Computed values

## orthorhombic C₁₅HClF₁₀N₂O₂ [Cmc2₁, no. 36]
r2SCAN+rVV10 results
average volume of carbon atoms by Bader partitioning: 7.6 Å³
average volume of hydrogen atoms by Bader partitioning: 4.9 Å³
average volume of oxygen atoms by Bader partitioning: 17.7 Å³
average volume of nitrogen atoms by Bader partitioning: 10.6 Å³
average volume of chlorine atoms by Bader partitioning: 27.0 Å³
average volume of fluorine atoms by Bader partitioning: 15.4 Å³

## monoclinic KTl₂CrCl₆ [P2₁/c, no. 14]
r2SCAN+U+rVV10 results
average volume of potassium atoms by Bader partitioning: 19.9 Å³
average volume of thallium atoms by Bader partitioning: 31.4 Å³
average volume of chromium atoms by Bader partitioning: 9.1 Å³
average volume of chlorine atoms by Bader partitioning: 30.3 Å³

## trigonal KCdScBr₆ [P3̄1c, no. 163]
r2SCAN+rVV10 results
average volume of potassium atoms by Bader partitioning: 22.0 Å³
average volume of cadmium atoms by Bader partitioning: 16.9 Å³
average volume of scandium atoms by Bader partitioning: 10.4 Å³
average volume of bromine atoms by Bader partitioning: 40.0 Å³

## monoclinic LaY₇O₁₂ [C2/c, no. 15]
r2SCAN results
average volume of lanthanum atoms by Bader partitioning: 19.0 Å³
average volume of yttrium atoms by Bader partitioning: 13.0 Å³
average volume of oxygen atoms by Bader partitioning: 16.4 Å³

## monoclinic BaAg(CO₃)₂ [C2/c, no. 15]
r2SCAN results
average volume of silver atoms by Bader partitioning: 16.6 Å³
average volume of barium atoms by Bader partitioning: 22.8 Å³
average volume of carbon atoms by Bader partitioning: 3.0 Å³
average volume of oxygen atoms by Bader partitioning: 14.0 Å³

## tetragonal In₄SbTe₃ [I4/mmm, no. 139]
r2SCAN+rVV10 results
average volume of indium atoms by Bader partitioning: 22.7 Å³
average volume of antimony atoms by Bader partitioning: 34.2 Å³
average volume of tellurium atoms by Bader partitioning: 35.8 Å³

## tetragonal Ba₂TaVO₆ [I4/mmm, no. 139]
r2SCAN+U results
average volume of barium atoms by Bader partitioning: 20.8 Å³
average volume of tantalum atoms by Bader partitioning: 8.9 Å³
average volume of vanadium atoms by Bader partitioning: 8.0 Å³
average volume of oxygen atoms by Bader partitioning: 12.4 Å³

## CsV3F9 [P6/mmm]
r2SCAN+U results
average volume of cesium atoms by Bader partitioning: 34.7 Å³
average volume of vanadium atoms by Bader partitioning: 8.5 Å³
average volume of fluorine atoms by Bader partitioning: 14.7 Å³

## Lu2Ni2Al [Immm]
r2SCAN results
average volume of lutetium atoms by Bader partitioning: 15.5 Å³
average volume of nickel atoms by Bader partitioning: 20.9 Å³
average volume of aluminum atoms by Bader partitioning: 14.5 Å³

## cubic LiIn₃Cl₆ [Fm3̄m, no. 225]
r2SCAN+rVV10 results
average volume of lithium atoms by Bader partitioning: 3.5 Å³
average volume of indium atoms by Bader partitioning: 24.6 Å³
average volume of chlorine atoms by Bader partitioning: 28.6 Å³

## ZnZr2Se4 [Fd-3m]
r2SCAN results
average volume of zinc atoms by Bader partitioning: 14.9 Å³
average volume of zirconium atoms by Bader partitioning: 14.5 Å³
average volume of selenium atoms by Bader partitioning: 30.5 Å³

## Sr2RhIr [Cm]
r2SCAN+rVV10 results
average volume of strontium atoms by Bader partitioning: 36.1 Å³
average volume of rhodium atoms by Bader partitioning: 27.3 Å³
average volume of iridium atoms by Bader partitioning: 31.1 Å³

## hexagonal Pd₃Zn [P6₃/mmc, no. 194]
r2SCAN results
average volume of palladium atoms by Bader partitioning: 15.7 Å³
average volume of zinc atoms by Bader partitioning: 11.2 Å³

## Au6In3Al [P21/m]
r2SCAN results
average volume of gold atoms by Bader partitioning: 22.9 Å³
average volume of indium atoms by Bader partitioning: 18.7 Å³
average volume of aluminum atoms by Bader partitioning: 6.4 Å³

## rhombohedral Hf₂InP [R3̄m, no. 166]
r2SCAN results
average volume of hafnium atoms by Bader partitioning: 15.7 Å³
average volume of indium atoms by Bader partitioning: 29.4 Å³
average volume of phosphorus atoms by Bader partitioning: 21.5 Å³

## tetragonal FeNi₁₅Ge₄ [P4/mmm, no. 123]
r2SCAN results
average volume of iron atoms by Bader partitioning: 10.0 Å³
average volume of nickel atoms by Bader partitioning: 10.7 Å³
average volume of germanium atoms by Bader partitioning: 12.4 Å³

## SmIr3B2 [P6/mmm]
r2SCAN results
average volume of samarium atoms by Bader partitioning: 15.8 Å³
average volume of iridium atoms by Bader partitioning: 17.1 Å³
average volume of boron atoms by Bader partitioning: 7.1 Å³

## Cs3Sn2I5Cl2 [I4/mmm]
r2SCAN+rVV10 results
average volume of cesium atoms by Bader partitioning: 43.3 Å³
average volume of tin atoms by Bader partitioning: 23.1 Å³
average volume of iodine atoms by Bader partitioning: 52.2 Å³
average volume of chlorine atoms by Bader partitioning: 40.8 Å³

## tetragonal Hf₂NbFe₅B₂ [P4/mbm, no. 127]
r2SCAN results
average volume of hafnium atoms by Bader partitioning: 12.2 Å³
average volume of niobium atoms by Bader partitioning: 13.5 Å³
average volume of iron atoms by Bader partitioning: 12.5 Å³
average volume of boron atoms by Bader partitioning: 8.8 Å³

## trigonal Ac₂SnCl₂ [P3̄m1, no. 164]
r2SCAN+rVV10 results
average volume of actinium atoms by Bader partitioning: 27.9 Å³
average volume of tin atoms by Bader partitioning: 50.4 Å³
average volume of chlorine atoms by Bader partitioning: 30.5 Å³

## hexagonal Hf₄GeC₂Bi [P6̄m2, no. 187]
r2SCAN results
average volume of hafnium atoms by Bader partitioning: 13.6 Å³
average volume of germanium atoms by Bader partitioning: 23.9 Å³
average volume of carbon atoms by Bader partitioning: 14.5 Å³
average volume of bismuth atoms by Bader partitioning: 28.7 Å³

## monoclinic Cu₂HgSnSe₃S [Cm, no. 8]
r2SCAN results
average volume of copper atoms by Bader partitioning: 15.2 Å³
average volume of mercury atoms by Bader partitioning: 26.0 Å³
average volume of tin atoms by Bader partitioning: 21.5 Å³
average volume of selenium atoms by Bader partitioning: 29.1 Å³
average volume of sulfur atoms by Bader partitioning: 25.4 Å³

## monoclinic BaSrGeO₄ [P2₁/m, no. 11]
r2SCAN results
average volume of barium atoms by Bader partitioning: 25.2 Å³
average volume of strontium atoms by Bader partitioning: 16.9 Å³
average volume of germanium atoms by Bader partitioning: 7.8 Å³
average volume of oxygen atoms by Bader partitioning: 17.2 Å³

## monoclinic Ag₃Cd₂Cl₈ [C2/m, no. 12]
r2SCAN+rVV10 results
average volume of silver atoms by Bader partitioning: 18.1 Å³
average volume of cadmium atoms by Bader partitioning: 16.1 Å³
average volume of chlorine atoms by Bader partitioning: 28.0 Å³

## orthorhombic Pb₂Al₂Si₂O₉ [Pbcn, no. 60]
r2SCAN results
average volume of lead atoms by Bader partitioning: 22.2 Å³
average volume of aluminum atoms by Bader partitioning: 3.3 Å³
average volume of silicon atoms by Bader partitioning: 2.8 Å³
average volume of oxygen atoms by Bader partitioning: 13.8 Å³

## monoclinic K₂CoCl₄ [P2₁/c, no. 14]
r2SCAN+U+rVV10 results
average volume of potassium atoms by Bader partitioning: 21.3 Å³
average volume of cobalt atoms by Bader partitioning: 12.9 Å³
average volume of chlorine atoms by Bader partitioning: 34.0 Å³

## Ti2Mn3Al [P63/mmc]
r2SCAN results
average volume of titanium atoms by Bader partitioning: 11.9 Å³
average volume of manganese atoms by Bader partitioning: 17.2 Å³
average volume of aluminum atoms by Bader partitioning: 12.4 Å³

## monoclinic Rb₃Sr₂PaS₆ [C2/m, no. 12]
r2SCAN+rVV10 results
average volume of rubidium atoms by Bader partitioning: 28.5 Å³
average volume of strontium atoms by Bader partitioning: 19.1 Å³
average volume of protactinium atoms by Bader partitioning: 18.9 Å³
average volume of sulfur atoms by Bader partitioning: 35.4 Å³

## tetragonal FrBa₂Nb₃O₁₀ [P4/mmm, no. 123]
r2SCAN results
average volume of francium atoms by Bader partitioning: 37.6 Å³
average volume of barium atoms by Bader partitioning: 20.9 Å³
average volume of niobium atoms by Bader partitioning: 9.5 Å³
average volume of oxygen atoms by Bader partitioning: 14.4 Å³

## monoclinic ordered PdSe₁.₅S₀.₅ [C2/m, no. 12]
r2SCAN+rVV10 results
average volume of palladium atoms by Bader partitioning: 15.4 Å³
average volume of selenium atoms by Bader partitioning: 21.6 Å³
average volume of sulfur atoms by Bader partitioning: 20.1 Å³

## cubic Ra₂ZnTeO₆ [Fm3̄m, no. 225]
r2SCAN results
average volume of radium atoms by Bader partitioning: 23.7 Å³
average volume of zinc atoms by Bader partitioning: 9.3 Å³
average volume of tellurium atoms by Bader partitioning: 8.6 Å³
average volume of oxygen atoms by Bader partitioning: 12.8 Å³

## orthorhombic MgTe [Cmcm, no. 63]
r2SCAN+rVV10 results
average volume of magnesium atoms by Bader partitioning: 7.3 Å³
average volume of tellurium atoms by Bader partitioning: 60.5 Å³